Calculated properties

Crystal	Theory	C–P distance in the transition state, breaking bond [angstrom]	TS imaginary mode frequency with a frozen slab (absolute value) [1/cm]	net QTAIM charge on the adsorbate in the transition state [e]	Zero-point energy contribution to the forward activation barrier [eV]
the reaction P(CH3)3* → P(CH3)2* + CH3* on Al/Cu-terminated η2-CuAl(001) (axes b < c < a)	rev-vdW-DF2	2.41	348	-0.75	-0.11